PBEsol run on MnNiP (P-62m), Se substituting for P (next to 3 Mn and 6 Ni), 11.1% Se finished: cell parameter a = 5.812 angstrom, c = 3.427 angstrom, ⟨d⟩ from the doped site to its 9 NNs = 2.346 angstrom, change in average atomic volume = 1.755 %
PBEsol run on TiCoNiAl (P4mm), (110) surface, 8.4 Å film finished: work function φ = 4.42 eV